{"compound": "Ba2AsF", "space_group": "P21/c", "method": "HSE06 with spin-orbit coupling", "proportion of Rashba-type spin texture at the CB edge calculated with HSE06 [%]": 0.00, "HSE06 VBM valley splitting [meV]": 0.000, "HSE06 lowest direct band gap minus fundamental band gap, both including spin–orbit coupling [eV]": 0.10}
{"compound": "Ga24NbB7N32", "space_group": "P1", "method": "HSE06 with spin-orbit coupling", "proportion of Rashba-type spin texture at the CB edge calculated with HSE06 [%]": 0.00, "HSE06 VBM valley splitting [meV]": 0.000, "HSE06 lowest direct band gap minus fundamental band gap, both including spin–orbit coupling [eV]": 0.11}